Simulation summary

## VNbCu2O6 in R3, #146, -3% uniaxial strain along [0001]
WC results
remark: doubtful
effective mass of electrons: 2.62 mₑ

## spinel trigermanium tetranitride, -2.4% biaxial strain in the (110) plane, other dimensions held
mBJ results
effective mass of electrons: 0.38 mₑ